{"formula": "baddeleyite-type hafnium oxide", "case": "(Sn_Hf–Sn_Hf) defect complex, charge -1, spin 1/2, about C1 symmetry, nucleus: O with 3 Hf at 2.14 to 2.19 Å and 1 Sn at 2.30 Å, 2.3 Å from the atom with the most spin", "xc": "HSE06", "remark": "this charge is never the stable one", "isotropic ¹⁷O hyperfine coupling a [MHz]": -110, "axial ¹⁷O hyperfine coupling b (A∥ = a + 2b) [MHz]": -13.3, "quadrupole coupling eQVzz/h of ¹⁷O [MHz]": -0.93, "field-gradient asymmetry η": 0.20, "net spin on the atom (in its Voronoi cell) [electrons]": 0.100, "net s spin on the atom (in its PAW sphere) [electrons]": 0.012}
{"formula": "baddeleyite (zirconia)", "case": "Co_Zr, charge +2, spin 5/2, about C1 symmetry, nucleus: O with 1 Co at 2.08 Å and 3 Zr at 2.11 to 2.23 Å, 2.08 Å from the atom with the most spin", "xc": "r2SCAN on HSE06 geometries", "remark": "a lower, rearranged state exists; the ground state is unsure; in a test radical the isotropic part was over 25% off the all-electron value", "isotropic ¹⁷O hyperfine coupling a [MHz]": -13.5, "axial ¹⁷O hyperfine coupling b (A∥ = a + 2b) [MHz]": -3.61}